DFT results

PET-OMat-S (machine-learned potential) predicts that a neutral Al vacancy (site 3 of 4) in trigonal Ga2Al4N5P [P3m1, trigonal] (36-atom cell, from the pure elements) has a defect formation energy of 6.99 eV. r²SCAN gives In substituting for Hg (site 1 of 2) in MgCd3Hg2Te6 [P1] (1 in 4) a theoretical widest gap near the Fermi level of 0.534 eV and a theoretical gap between filled and empty levels of 0.000 eV. GGA-PBEsol gives a neutral Y-on-Pt antisite (5-fold site) in Y2TiPt3Al4 [P-4m2] (30-atom cell, from the pure elements) a defect formation energy of 4.31 eV. WC predicts that Pb replacing vanadium in orthorhombic Ca3VN3 [Cmcm, orthorhombic] (1 in 4) (remark: doubtful: it includes the strain energy of another functional's geometry) has a substitution energy of 4.33 eV. r2SCAN+rVV10 predicts that a neutral Pt vacancy in RhCo2Pt [P4/mmm] (32-atom cell, from the pure elements) (remark: doubtful: it includes the strain energy of another functional's geometry) has a defect formation energy of 2.34 eV. r²SCAN predicts that the (010) face of orthorhombic CsK2Cl3 [Immm, orthorhombic] (13.1 Å film) has an ionization potential of 6.27 eV. r2SCAN+SOC predicts that a sheet of Ta4WSe10 [Cm] (1 layer) has a work function of 5.40 eV. r2SCAN+D3(BJ) predicts that a 2D form of orthorhombic HfSe5 [Cmcm, orthorhombic] (1 layer) has a work function of 5.10 eV. OFR2 gives trigonal In3GaPAs3 [P3m1, trigonal] (remark: doubtful: it includes the strain energy of another functional's geometry) an energy of formation of -0.30 eV per atom. HSE gives Zn replacing Ag in tetragonal SrAg2GaGe [I4mm, tetragonal] (1 in 10) a density of states within about 0.4 eV of the Fermi level of 0.315 states/eV per atom. r²SCAN predicts that rhombohedral Ba4Pd4LiAg3Zn4 [R3m, rhombohedral] has an energy of formation of -0.43 eV per atom. PET-MAD-S 1.6 (machine-learned potential) gives trigonal HgBi2 [P-3m1, trigonal] a bulk modulus of 25 GPa. PET-OMat-S (machine-learned potential) gives Nb substituting for Ta in Ti3Ta2C4 [C2/m] (1 in 6) a substitution energy of 0.19 eV. HSE gives the (11-20) face of trigonal Ru3Ir2Ni [P3m1, trigonal] (4.0 Å film) a density of states within about 0.2 eV of the Fermi level of 0.992 states/eV per atom. LDA gives the (110) face of tetragonal Pt (platinum) [I4/mmm, tetragonal] (16.6 Å film) a density of states within about 0.2 eV of the Fermi level of 1.223 states/eV per atom. GGA-PBEsol gives Si substituting for In (site 2 of 2) in In2GaAl3P6 [Pm] (1 in 4) a substitution energy of 0.81 eV.